Computed values

Formula; Symmetry; Case; Method; Computed energy band gap [eV]
calcium magnesium sulfide (CaMg2S3); P-3m1; (11-20) surface, 9.4 Å film; PBEsol; 1.9